First-principles data

Task: estimate the HSE06 result for the (110) surface of Al2NP (Pmc21) (slab thickness = 15.1 Å).
Answer: valence band maximum below the vacuum level 5.69 eV

Q: What does HISS give for the (100) surface of NbTlOF4 (C2) (slab thickness = 4.6 Å) (remark: doubtful: it includes the strain energy of another functional's geometry)?
A: The surface energy γ is 0.14 J/m2.

Q: What does r²SCAN give for the (111) surface of ThCs2I6 (Fm-3m) (slab thickness = 13.7 Å)?
A: The CBM depth below vacuum is 2.62 eV.

Task: estimate the HSE06 result for the (10-10) surface of AuIr2La3Mg3 (P-62m) (slab thickness = 6.5 Å).
Answer: work function Φ 2.67 eV

Task: estimate the PBEsol result for Ag6Pd2Mg (C2/m).
Answer: calculated band gap 0.00 eV

Q: What does HSE06 give for Ni8Pt2FeMn5 (P-1)?
A: The calculated band gap is 0.00 eV.

Q: What does PET-OMat-S (machine-learned potential) give for Al4Co4NbTaTi2 (Cm)?
A: The bulk modulus B0 is 152 GPa.

Task: estimate the PBEsol+DMFT result for Sc3RhGaAl2Sn2 (Amm2).
Answer: maximum PM-phase persistent d-shell moment 0.000 μ_B, highest instantaneous on-site magnetic moment of the d electrons 1.163 μ_B and quasiparticle mass enhancement 1.009

Task: estimate the r²SCAN result for a neutral C interstitial in Co4NiCu (R3) (24-atom cell).
Answer: DOS near EF (about ±0.4 eV) 0.836 states/eV per atom, spin polarisation in the vicinity of the Fermi level -61.35 % and largest local magnetic moment (spin contribution) 1.960 μ_B

Task: estimate the WC result for Bi3Cs3S3Te2Se (Cm) (remark: doubtful: it includes the strain energy of another functional's geometry).
Answer: E_form -0.73 eV atom⁻¹

Task: estimate the optB88-vdW result for As substituting for S (5-fold site) in LaAuS2 (Pbcm) (1 in 16) (remark: doubtful: it includes the strain energy of another functional's geometry).
Answer: substitution energy E_sub 2.71 eV

Task: estimate the optB88-vdW result for a Zn atom occupying a Mg lattice site (ZnMg) in RhYMg (Pnma) (on 1 of 8 sublattice sites).
Answer: DOS near EF (about ±0.4 eV) 0.519 states/eV per atom

Q: What does PET-OMat-S (machine-learned potential) give for a Se atom occupying a P lattice site (SeP) (next to 3 Pd) in PdPtLa2P2 (P-6m2) (on 1 of 8 sublattice sites)?
A: The substitution energy E_sub is -0.14 eV.

Task: estimate the r²SCAN result for the (100) surface of Pd5Te2 (C2/m) (slab thickness = 12.4 Å).
Answer: mean nearest-neighbour (NN) spacing 2.625 Å, film thickness t from the outermost nuclear positions 11.31 Å and minimum nearest-neighbour distance 2.547 Å

Q: What does PET-MAD-S 1.6 (machine-learned potential) give for PtRaBr6 (R-3m)?
A: The C44 is 15.50 GPa, the frequency of the highest optical mode at Γ in the computed cell is 201.6 cm-1, the Hill-averaged Poisson ratio is 0.286, the vL (polycrystal) is 2.476 km s⁻¹, the vt (polycrystal) is 1.357 km s⁻¹ and the Debye temperature from elastic constants is 141.1 K.

Task: estimate the r²SCAN+rVV10 result for a Mn atom occupying a Ni lattice site (MnNi) in Al5Ni2La (Immm) (on 1 of 8 sublattice sites) (remark: doubtful: it includes the strain energy of another functional's geometry).
Answer: substitution energy E_sub 1.62 eV